Simulation summary

crystal, symmetry, case, theory, remark, result
monoclinic HfO2, P21/c, "Sn on Hf's site, charge +1, spin 1/2, about C1 symmetry, nucleus: Sn with 7 O at 2.03 to 2.33 Å, part of the defect, 2.16 Å from the atom with the most spin", DD-PBE0 on HSE06 geometries, -, integrated spin magnetization in the atom's Voronoi volume -0.006 electrons
conversion of MoCl4(g) + 2 H2(g) into elemental Mo(s) + 4 HCl(g), -, -, rev-vdW-DF2, "this method missed its lab check, putting depositions too far uphill", electronic reaction energy ΔEr 0.47 eV; Gibbs free energy of reaction at 200 °C and 1 bar partial pressure of each gas -0.11 eV; Gibbs free energy of reaction at 300 °C and 1 bar partial pressure of each gas -0.23 eV; Gibbs free energy of reaction at 400 °C and 1 bar partial pressure of each gas -0.35 eV